First-principles data

* AlP/AlAs1−xPx (x = 0.4375) heterojunction, pseudomorphic on GaP(001): HSE06+SOC conduction band offset Ec(second layer) − Ec(first layer) 0.0588 eV, valence band offset Ev(first layer) − Ev(second layer) -0.457 eV, computed band gap of the first layer 2.20 eV, computed band gap of the second layer 1.81 eV